Simulation summary

compound	space group	system	functional	net moment [μB per atom]
tetragonal Fe<sub>2</sub>Co<sub>2</sub>Al<sub>3</sub>Si	P4/mmm, No. 123	4 + 4 superlattice	PBEsol	0.11